We ran DD-PBE0 on HSE06 geometries on a Rh_i center in α-gallium(III) nitride (charge +2, spin 1/2, about Cs symmetry, nucleus: Ga with 4 N at 1.92 to 1.96 Å, 3.88 Å from the atom with the most spin) and found that its quadrupole coupling eQVzz/h of ⁶⁹Ga is 12.1 MHz and its net spin on the atom (in its Voronoi cell) is 0.009 electrons.

When a C_O center in monoclinic zirconium dioxide (on the O site with 4 Zr neighbours at a mean 2.21 Å, net spin 1 μB at charge -1 and 0 μB at charge -2) is calculated with HISS (remark: one charge is never the lowest (negative U); the host also self-traps holes; such values missed their lab check), the emission width at 0 K (hole capture at charge -2) is 0.54 eV.

When substitutional Ge at the Al site in an amorphous Al2O3 stack between Mo(110) electrodes with 6.2 extra O/nm² (2.4 Å from the electrode's outer plane at interface 1, at a site bonded to 5 O, 8.9×10¹³ per cm²) is calculated with LAK (remark: one site in one model; includes a wider rearrangement of the stack; not checked against measurements), the formation energy at the electrode's Fermi level (against Ge and fcc Al) is 3.88 eV.

We ran HSE06 on r²SCAN geometries on interstitial Ni in OH-containing a-SiO2 at one OH group per six Si (mean over cells' lowest sites) (remark: not checked against measurements; the glass is a bond-switching model) and found that its transition level above valence band (+2/+1) is 2.71 eV, its transition level above valence band (+1/0) is 4.55 eV and its transition level above valence band (0/-1) is 5.94 eV.